{"formula": "2H-AlN", "case": "As atom occupying an Al lattice site, charge -1, spin 1/2, about Cs symmetry, nucleus: Al with 4 N at 1.83 to 1.91 Å, 3.42 Å from the atom with the most spin, mean of 2 alike", "xc": "r2SCAN on HSE06 geometries", "remark": "this charge is never the stable one; the isotropic part lacks core polarization", "isotropic ²⁷Al hyperfine coupling a [MHz]": -9.70, "axial ²⁷Al hyperfine coupling b (A∥ = a + 2b) [MHz]": 0.45}
{"formula": "α-Al2O3", "sg": "R-3c", "case": "interstitial H, charge 0, spin 1/2, about S6 symmetry, nucleus: Al with 6 O at 1.85 to 1.98 Å, 2.77 Å from the atom with the most spin, mean of 6 alike", "xc": "DD-PBE0 on HSE06 geometries", "remark": "this charge is never the stable one; the isotropic part lacks core polarization", "isotropic ²⁷Al hyperfine coupling a [MHz]": -2.56, "axial ²⁷Al hyperfine coupling b (A∥ = a + 2b) [MHz]": 0.70}